DFT results

| formula | space group | system | method | remark | magnetic moment per atom [μB/atom] | experiment |
|---|---|---|---|---|---|---|
| intermetallic MnFeCoPt | Pmm2, #25 | - | GGA-PBEsol | - | 0.00 | - |
| V3Ni | Pm-3n | on the lattice of V3Pt | GGA-PBEsol | - | 0.00 | - |
| Ca2V2O7 | P-1 | - | r²SCAN | - | 0.00 | - |
| manganese tantalum platinum nitride Mn₆TaPtN₂ | P4/mmm, #123 | - | LAK | - | 1.79 | - |
| VSnS2Se2 | P3m1 | +0.8% biaxial strain in the (0001) plane | r2SCAN+D3(BJ) | - | 0.17 | - |
| Fe6SnPb2Si3 | P3m1 | - | r2SCAN+rVV10 | - | 1.00 | - |
| potassium manganese fluoride (KMnF₃) | P4/mmm, #123 | on the lattice of KFeF3 | optB88-vdW | - | 0.00 | - |
| alpha-NaFeO2-type lithium nickel oxide | - | +1.5% biaxial strain in the (0001) plane, other dimensions held | GGA-PBEsol | - | 0.25 | - |
| manganese cadmium telluride MnCdTe₂ | R3m, #160 | - | LAK | not the ground state | 1.25 | - |
| intermetallic CoPt₃Ni₂ | P2/m, #10 | - | r²SCAN | - | 0.82 | - |
| iron cobalt nickel boride Fe₂CoNiB₄ | Pm, #6 | -2% biaxial strain in the (001) plane | vdW-DF | - | 0.20 | - |
| chromium manganese telluride CrMnTe₂ | Imm2, #44 | - | GGA-PBE | - | 1.96 | - |
| vanadium tantalum oxide VTaO₄ | Cmmm, #65 | - | r²SCAN | - | 0.33 | - |
| Cu3Au-type MnNi₃ | - | - | MS2 | - | 1.35 | saturation moment per atom 1.02 μB (atomically ordered) |
| Ba2CoB2O6 | C2/m | - | PBE+U | - | 0.00 | - |
| Ni2SiO4 | Fd-3m | spins ferromagnetic | WC | - | 0.57 | - |
| Na2Mn3SbO8 | P31c | - | PBE+U | - | 0.86 | - |
| lithium chromium oxide (LiCrO₂) | C2/m, #12 | - | LDA+U | - | 0.00 | - |
| barium manganese molybdenum oxide Ba₂MnMoO₆ | Fm-3m, #225 | at 4 GPa | HSE06 | - | 0.50 | - |
| bismuth aluminum iron oxide Bi₂AlFeO₆ | R3, #146 | +3% uniaxial strain along [0001] | PBE+U | not the ground state | 0.50 | - |
| lead zirconium ruthenium oxide Pb₂ZrRuO₆ | Fm-3m, #225 | - | RPBE | - | 0.20 | - |
| intermetallic Fe₂CoPt₃Ni₂ | Cmmm, #65 | - | WC | - | 1.26 | - |
| intermetallic Fe₃Co₂Ni | P4/mmm, #123 | +3% uniaxial strain along [001], other dimensions held | LDA | - | 1.98 | - |
| zinc copper oxide ZnCuO₂ | P4/mmm, #123 | on the lattice of ZnCdO2 | GGA-PBE | - | 0.00 | - |
| cesium zinc iron fluoride CsZnFeF₆ | Imma, #74 | - | PBE+U | - | 0.00 | - |
| Sr2Mn2O5 | Pbam | +1.5% biaxial strain in the (010) plane, other dimensions held | r²SCAN | not the ground state | 0.89 | - |
| sodium cobalt tantalum oxide Na₂Co₃TaO₈ | P1, #1 | - | r²SCAN | - | 0.00 | - |
| Ti3VO8 | Cm | -1% biaxial strain in the (001) plane | LDA | - | 0.08 | - |
| CrMoC2 | R-3m | +1% biaxial strain in the (0001) plane | rSCAN | - | 0.50 | - |
| EuY2Ni | Pnma | - | PBE+U | - | 1.89 | - |
| vanadium rhenium telluride VReTe₄ | P-6m2, #187 | at 0.5 GPa | r²SCAN | - | 0.32 | - |
| intermetallic CoPt₂Ni | R3m, #160 | - | rSCAN | - | 0.81 | - |